Substitutional Sn on the Al site (Sn_Al) in inverse perovskite AlCe₃C (substitution level 1/8) was studied in SevenNet-l3i5 (machine-learned potential), where its ΔE_sub equals -1.16 eV.